splitting of surface-bound SiH<sub>2</sub>CH<sub>3</sub> into surface-bound SiHCH<sub>3</sub> and one hydrogen adatom on the molybdenum/silicon-terminated (110) face of tetragonal MoSi<sub>2</sub>
functional: rev-vdW-DF2
length of the breaking Si-H bond in the transition state: 2.77 Å
magnitude of the TS imaginary frequency with the slab atoms held fixed: 36 cm⁻¹
net charge on the adsorbate at the saddle point (Bader partitioning): -0.39 e
ΔE<sub>ZPE</sub>‡ for the forward reaction: -0.07 eV

dissociation of SiH<sub>4</sub>* into SiH<sub>3</sub>* and H* on the Si-terminated HfSi(210) surface (lattice parameters b < c < a)
functional: rev-vdW-DF2
length of the breaking Si-H bond in the transition state: 1.89 Å
magnitude of the TS imaginary frequency with the slab atoms held fixed: 439 cm⁻¹
net charge on the adsorbate at the saddle point (Bader partitioning): -0.77 e
ΔE<sub>ZPE</sub>‡ for the forward reaction: -0.08 eV